Simulation summary

formula; symmetry; case; method; remark; result; experiment
Zr5TaAsN5; P1; far pair; LDA; -; electronic DOS in a window of about ±0.4 eV centered on the Fermi energy 0.373 states/eV per atom; -
cadmium sulfide (CdS); Cmc21; -; BLYP; -; effective mass of electrons 0.13 m_e; CdS (P63mc): electron mass 0.2 m_e (0 K)
Cd4HgSe2Te3; R3m; -; Stillinger-Weber (force field); without LO-TO splitting; highest-frequency Γ mode without LO–TO splitting 239 1/cm; -
GaAlTeS; P3m1; bismuth substituting for tellurium, 1 in 9; BEEF-vdW; doubtful: the moment doesn't fit the electron count, so bands are partly filled on this k-mesh; "net μ_spin per cell 0.553 μ_B; largest single-site spin moment (m_max) 0.100 μ_B"; -
(110) Ti2NbCN2 surface; I4/mmm; 8.6 Å film; r2SCAN; -; specific surface energy 1.46 J m-2; -
MgCdZn4O6; Pm; neutral vacancy on the oxygen sublattice (site 6 of 6), 24-atom cell, from the pure elements; r2SCAN; -; formation energy 3.46 eV; -
Rh4Zn3Sb; I4/mmm; -; LDA; -; electronic DOS in a window of about ±0.4 eV centered on the Fermi energy 0.284 states/eV per atom; -
triclinic CaGe2O5; -; hydrogen substituting for oxygen (site 1 of 5), 1 in 20; r2SCAN; -; "unit-cell edge length a 5.455 angstrom; unit cell dimension b 5.578 angstrom; c-axis lattice parameter 6.917 angstrom; average nearest-neighbor distance at the 2-coordinate dopant site 1.849 angstrom; ΔV/V (per-atom volumes) 1.649 %"; -
CdZnSeTe; Cc; (010) surface, 12.9 Å film; r2SCAN; -; electron affinity (EA) 3.87 eV; -
(110) Co3Cu surface; P4/mmm; 8.7 Å film; PBEsol; -; work function 4.79 eV; -
Zr4AlGe7; C2; -; HSE06; -; electronic DOS in a window of about ±0.4 eV centered on the Fermi energy 0.185 states/eV per atom; -
LaRu2Ge2; I4/mmm; (100) surface, 4.3 Å film; TM; -; work function 4.16 eV; -
Ag3Cu2Al3; R3m; -; r2SCAN; -; electronic DOS in a window of about ±0.2 eV centered on the Fermi energy 0.269 states/eV per atom; -
MgPt6Ga; P4/mmm; zinc substituting for platinum (next to 4 Mg and 8 Pt), 1 in 24; PBEsol; -; electronic DOS in a window of about ±0.4 eV centered on the Fermi energy 0.626 states/eV per atom; -
cesium uranate (Cs2UO4); Cmmm; neutral vacancy on the oxygen sublattice (4-fold site), 28-atom cell; SCAN+rVV10; -; "net μ_spin per cell 2 μ_B; largest single-site spin moment (m_max) 0.564 μ_B"; -
Ni8InAu3Zn4; Immm; -; PET-OMat-S (machine-learned potential); -; atomic volume 13.4 Å³ per atom; -
(010) SrZn2Al5 surface; Immm; 14.6 Å film; PBEsol; -; work function 4.01 eV; -
RuRh5Al6; Immm; tin substituting for aluminum (next to 6 Rh and 2 Ru), 1 in 12; r2SCAN; -; "unit-cell edge length a 4.242 angstrom; unit cell dimension b 6.005 angstrom; c-axis lattice parameter 12.70 angstrom; average nearest-neighbor distance at the 8-coordinate dopant site 2.640 angstrom; ΔV/V (per-atom volumes) 2.378 %"; -
LiBiSe; P21/m; -; BLYP; -; theoretical band gap Eg 0.00 eV; -
Fe2Pt2Ni3; I4/mmm; (001) surface, 12.4 Å film; BEEF-vdW; doubtful: it includes the strain energy of another functional's geometry; specific surface energy 2.48 J m-2; -
YWN3; R3c; neutral tungsten-on-yttrium antisite defect, 40-atom cell; HSE06; -; "theoretical largest eigenvalue gap in the neighborhood of the Fermi level 1.403 eV; theoretical E_LUMO − E_HOMO 0.000 eV"; -
(001) LaCrF6 surface; Fm-3m; 12.6 Å film; r2SCAN; -; electron affinity (EA) 3.86 eV; -
MoRh2; Pnma; platinum substituting for rhodium (site 1 of 2), 1 in 16; HSEsol; -; electronic DOS in a window of about ±0.4 eV centered on the Fermi energy 0.503 states/eV per atom; -
Nb2MoNi; P4/mmm; titanium substituting for niobium, 1 in 16; HSE06; -; electronic DOS in a window of about ±0.4 eV centered on the Fermi energy 0.580 states/eV per atom; -